Calculated properties

MgScPd4Sn2 in R-3m, (11-20) surface, 11.4 Å film / DFT-PBEsol / surface energy σ 1.15 J/m²
monoclinic Li3NaH4Se4 in P2 / DFT-PBEsol / electron effective mass 0.36 m_0
orthorhombic Al5AsSe4 in Immm / optB88-vdW / volume 20.2 Å³ per atom
rhombohedral In3Te4 in R-3m, Hf-on-In substitution (site 2 of 2), 1 in 12 / DFT (r2SCAN) (remark: doubtful: it includes the strain energy of another functional's geometry) / substitution energy -1.01 eV